Simulation summary

LDA gives K2Sn3Te5 (1 0 0) (C2/m) (20.4 Å thick film) an E_vac − E_CBM of 3.77 eV.
r2SCAN gives HfSnPtS6 (P3m1) a calculated widest gap in the density of states around EF of 1.028 eV and a calculated HOMO-LUMO gap of 1.028 eV.
vdW-DF-C09 predicts that the (1 1 0) face of PbZrF6 (lead hexafluorozirconate) (Cmme) (12.5 Å thick film) (remark: doubtful: it includes the strain energy of another functional's geometry) has a surface energy σ of 0.55 J/m^2.
HSE06 predicts that a Va_B (q = 0) center in Ru2NiB2 (P4/mbm) (supercell of 40 atoms) has a density of states N(E) averaged over approximately EF ± 0.4 eV of 0.447 states/eV per atom.
r2SCAN-L predicts that W2S3Te (Cm) (remark: doubtful: it includes the strain energy of another functional's geometry) has an E_f of -0.67 eV atom⁻¹.
HSE06 predicts that a Va_Ca (q = 0) center in CaSc2SiN4 (Cmcm) (supercell of 48 atoms) has a calculated widest gap in the density of states around EF of 2.222 eV and a calculated HOMO-LUMO gap of 0.000 eV.
v2-sregTM predicts that the (11-20) surface of HfZrC (P3m1) (8.2 Å film) has a work function φ of 3.29 eV.
optB88-vdW gives a Rb_Cs center in Cs2SrCdAs2 (P-4m2) (1 of 8 replaced) a substitutional energy of 0.12 eV.
PBEsol gives TiIrZnGa (F-43m) an E_f of -0.52 eV atom⁻¹.
r2SCAN+rVV10 predicts that TiBi2FeO6 (R3) has a largest atomic spin magnetic moment of 3.497 μ_B.
r2SCAN gives Fe substituting for Pd (site 1 of 2) in YPd4Au3 (Pmma) (1 in 16) a substitutional energy of 1.23 eV.
PBEsol predicts that Fe5Ir (0 1 0) (Cmmm) (4.3 Å thick film) has a magnetic moment per atom of 2.60 μ_B/atom.
r2SCAN+SOC predicts that a Va_Ta (q = 0) center in Ti6TaSiC4 (P-6m2) (48-atom host supercell, chemical potentials taken from the elemental phases) (remark: doubtful: it includes the strain energy of another functional's geometry) has a formation energy of 2.50 eV.
PBEsol+D3(BJ) gives In4P3As (11-20) (R3m) (10.5 Å thick film) an E_vac − E_CBM of 4.00 eV.
MS0 predicts that a Sb_Te center (site 2 of 2) in Pt2SSe2Te (Pm) (1 of 4 replaced) has a density of states N(E) averaged over approximately EF ± 0.4 eV of 0.202 states/eV per atom.
PET-OMat-S (machine-learned potential) gives a Ni_Ir center in Mg3TaIr4 (P4/mmm) (1 of 16 replaced) a substitutional energy of 0.67 eV.
PBEsol predicts that Hf3Co2Si2Ge (Cmc2_1) has a density of states N(E) averaged over approximately EF ± 0.4 eV of 0.740 states/eV per atom and an excess enthalpy over a mechanical mixture of Cmcm Hf3Co2Si3 and Cmcm Hf3Co2Ge3 of 15.49 meV per atom.
DD-RSH-CAM predicts that a Co_W center in tungstenite (tungsten disulfide) (P6_3/mmc) (1 of 8 replaced) (remark: doubtful) has a net spin magnetisation per cell of 3 μ_B.
PBEsol gives Cs2VOF5 (1 0 0) (I4mm) (9.3 Å thick film) an ionization potential of 7.56 eV.
PBEsol gives CsK2Au2 (1 0 0) (Cmc2_1) (5.1 Å thick film) a work function φ of 1.77 eV.
In experiments on Ba3V2O8 (R-3m), the optical gap is 4.0 eV (rhombohedral, fundamental absorption boundary, optical absorption). HSE06 predicts that Ba3V2O8 (barium orthovanadate) (R-3m) has a calculated widest gap in the density of states around EF of 5.394 eV and a calculated HOMO-LUMO gap of 5.394 eV.
r2SCAN predicts that a Pt_Co center in ThCoSb (F-43m) (1 of 8 replaced) has a substitutional energy of -1.14 eV.
r2SCAN gives AuCu2NiSn2 (C2/m) an E_f of -0.06 eV atom⁻¹.
r2SCAN predicts that a Fe_Zn center in zinc metasilicate ilmenite (1 of 8 replaced) has a substitutional energy of 1.20 eV.